Calculated properties

(0001) β-trigermanium tetranitride surface [P63/m], film thickness 7.7 Å | HSE06@PBE | IP: 6.81 eV
(11-20) ordered PbS0.5Se0.5 surface [R-3m], film thickness 8.5 Å | LDA | IP: 4.86 eV
(0001) ilmenite-type zinc tin trioxide surface [R-3], film thickness 18.7 Å | GGA-PBEsol | IP: 6.93 eV
(0 1 0) SnGe2SeTe2 surface [Cm], film thickness 8.5 Å | PW91 | IP: 4.73 eV
KCl (muriate of potash), (0 0 1)-oriented surface, film thickness 15.6 Å | PBE0@PBE | IP: 7.67 eV; vs experimental value: KCl (Fm-3m): ionisation energy = 8.72 eV (photoelectric threshold)
MgZnTe2 [P3m1], (11-20) surface, 8.9 Å film | HSE06@PBE | IP: 6.10 eV
(0001) corundum-type diindium trioxide surface, film thickness 4.9 Å | r2SCAN+rVV10 | IP: 5.82 eV; vs experimental value: In2O3 (Ia-3): ionisation energy = 8.15 eV
(1 1 0) ordered PbSe0.2Te0.8 surface [I4/mmm], film thickness 9.6 Å | GGA-PBEsol | IP: 4.51 eV